Formula	Theory	Result
junction between InGaAs (In fraction 0.6875) and In₀.₅Ga₀.₅As₀.₇₅Sb₀.₂₅ on a (001) In₀.₇₅Al₀.₂₅As substrate	HSE06 with spin–orbit coupling	ΔE_c (In₀.₅Ga₀.₅As₀.₇₅Sb₀.₂₅ relative to In₀.₆₈₇₅Ga₀.₃₁₂₅As) 0.196 eV; ΔE_v (In₀.₆₈₇₅Ga₀.₃₁₂₅As relative to In₀.₅Ga₀.₅As₀.₇₅Sb₀.₂₅) -0.208 eV; computed bandgap of In₀.₆₈₇₅Ga₀.₃₁₂₅As 0.405 eV; computed bandgap of In₀.₅Ga₀.₅As₀.₇₅Sb₀.₂₅ 0.393 eV
ZnSe0.5Te0.5/Zn0.9375Mg0.0625S0.3125Se0.6875 on GaAs(001)	HSE06 with spin–orbit coupling	ΔE_c (Zn₀.₉₃₇₅Mg₀.₀₆₂₅S₀.₃₁₂₅Se₀.₆₈₇₅ relative to ZnSe₀.₅Te₀.₅) -0.311 eV; ΔE_v (ZnSe₀.₅Te₀.₅ relative to Zn₀.₉₃₇₅Mg₀.₀₆₂₅S₀.₃₁₂₅Se₀.₆₈₇₅) 0.916 eV; computed bandgap of ZnSe₀.₅Te₀.₅ 1.92 eV; computed bandgap of Zn₀.₉₃₇₅Mg₀.₀₆₂₅S₀.₃₁₂₅Se₀.₆₈₇₅ 2.52 eV
junction between GaN and In₀.₀₆₂₅Al₀.₆₈₇₅Ga₀.₂₅N on a (0001) GaN substrate	HSE06 with spin–orbit coupling	ΔE_c (In₀.₀₆₂₅Al₀.₆₈₇₅Ga₀.₂₅N relative to GaN) 0.610 eV; computed bandgap of GaN 3.22 eV; computed bandgap of In₀.₀₆₂₅Al₀.₆₈₇₅Ga₀.₂₅N 4.21 eV
junction between CdSTe (Te fraction 0.4375) and HgZnTe (Hg fraction 0.5) on a (001) ZnTe substrate	HSE06 with spin–orbit coupling	ΔE_c (Hg₀.₅Zn₀.₅Te relative to CdS₀.₅₆₂₅Te₀.₄₃₇₅) 0.109 eV; ΔE_v (CdS₀.₅₆₂₅Te₀.₄₃₇₅ relative to Hg₀.₅Zn₀.₅Te) -0.717 eV; computed bandgap of CdS₀.₅₆₂₅Te₀.₄₃₇₅ 1.29 eV; computed bandgap of Hg₀.₅Zn₀.₅Te 0.685 eV
junction between In₀.₃₇₅Ga₀.₆₂₅As₀.₁₂₅Sb₀.₈₇₅ and AlAsSb (Sb fraction 0.6875) on a (001) GaSb substrate	HSE06 with spin–orbit coupling	ΔE_c (AlAs₀.₃₁₂₅Sb₀.₆₈₇₅ relative to In₀.₃₇₅Ga₀.₆₂₅As₀.₁₂₅Sb₀.₈₇₅) 0.502 eV; ΔE_v (In₀.₃₇₅Ga₀.₆₂₅As₀.₁₂₅Sb₀.₈₇₅ relative to AlAs₀.₃₁₂₅Sb₀.₆₈₇₅) 0.565 eV; computed bandgap of In₀.₃₇₅Ga₀.₆₂₅As₀.₁₂₅Sb₀.₈₇₅ 0.300 eV; computed bandgap of AlAs₀.₃₁₂₅Sb₀.₆₈₇₅ 1.37 eV
junction between SiGe (Ge fraction 0.875) and SiGe (Ge fraction 0.625) on a (001) Ge substrate	HSE06 with spin–orbit coupling	ΔE_c (Si₀.₃₇₅Ge₀.₆₂₅ relative to Si₀.₁₂₅Ge₀.₈₇₅) -0.234 eV; ΔE_v (Si₀.₁₂₅Ge₀.₈₇₅ relative to Si₀.₃₇₅Ge₀.₆₂₅) 0.142 eV; computed bandgap of Si₀.₁₂₅Ge₀.₈₇₅ 0.811 eV; computed bandgap of Si₀.₃₇₅Ge₀.₆₂₅ 0.719 eV
junction between SiGe (Ge fraction 0.34375) and SiGe (Ge fraction 0.625) on a (001) Si₀.₂₅Ge₀.₇₅ substrate	HSE06 with spin–orbit coupling	ΔE_c (Si₀.₃₇₅Ge₀.₆₂₅ relative to Si₀.₆₅₆₂₅Ge₀.₃₄₃₇₅) 0.268 eV; ΔE_v (Si₀.₆₅₆₂₅Ge₀.₃₄₃₇₅ relative to Si₀.₃₇₅Ge₀.₆₂₅) -0.152 eV; computed bandgap of Si₀.₆₅₆₂₅Ge₀.₃₄₃₇₅ 0.754 eV; computed bandgap of Si₀.₃₇₅Ge₀.₆₂₅ 0.869 eV
junction between InGaAs (In fraction 0.4375) and Al₀.₅Ga₀.₅As₀.₇₅Sb₀.₂₅ on a (001) Al₀.₅Ga₀.₅As₀.₇₅Sb₀.₂₅ substrate	HSE06 with spin–orbit coupling	ΔE_c (Al₀.₅Ga₀.₅As₀.₇₅Sb₀.₂₅ relative to In₀.₄₃₇₅Ga₀.₅₆₂₅As) 0.806 eV; ΔE_v (In₀.₄₃₇₅Ga₀.₅₆₂₅As relative to Al₀.₅Ga₀.₅As₀.₇₅Sb₀.₂₅) 0.0333 eV; computed bandgap of In₀.₄₃₇₅Ga₀.₅₆₂₅As 0.740 eV; computed bandgap of Al₀.₅Ga₀.₅As₀.₇₅Sb₀.₂₅ 1.58 eV